Calculations on Zr substituting for Ni at the Σ9 (221)[1-10] symmetric tilt grain boundary in CsCl-type NiAl (GB area per Zr atom 0.25 nm², pulled perpendicular to the GB at 0 K with Poisson contraction suppressed, GBs spaced 14 Å apart in a 56-site bicrystal of minimum transverse size 4.0 Å) with DFT (PBEsol) (remark: not checked against measurements; a lower structure of the boundary may exist) yield a last normal stress before it first gives way of 10.4 GPa.

Calculations on the Al-Al pair (Al on Ru's site) in Ru (space group P63/mmc) (96-site supercell, 5.05 Å apart, on lattice sites 5.06 Å apart, sharing 1 host neighbour) with r2SCAN meta-GGA yield a change in total relaxation volume on association of the two defects of -0.1 Å³, a maximum displacement d_max of the host atoms of 0.03 Å, a partial charge on aluminum from Bader analysis of 2.00 e, a minimum Al-Ru distance of 2.64 Å and a displacement of Al from the ideal lattice site of 0.00 Å.